Calculated properties

## AlIr$_4$La$_2$Ge$_3$ (P$\bar{4}$m2)
r2SCAN results
N(E$_F$) with SOC: 0.57 per eV per atom

## TiLuO$_3$ perovskite
r2SCAN+U results
shear modulus: 75.0 GPa
Young modulus: 199 GPa
Poisson ratio: 0.33
calculated density: 7.97 g/cm3
bulk modulus (K): 184 GPa
A$_U$: 0.30

## Y2Rh2Si3 (Cmcm)
r2SCAN results
elastic tensor component C$_{11}$: 194 GPa
elastic tensor component C$_{12}$: 96.4 GPa
elastic tensor component C$_{13}$: 96.4 GPa
elastic tensor component C$_{22}$: 270 GPa
elastic tensor component C$_{23}$: 76.8 GPa
elastic tensor component C$_{33}$: 240 GPa

## pyrite-type PtSb2 (Pa-3)
r2SCAN results
intensity reflection coefficient at 450 nm: 60 %
intensity reflection coefficient at 550 nm: 58 %
intensity reflection coefficient at 633 nm: 56 %
intensity reflection coefficient at 650 nm: 56 %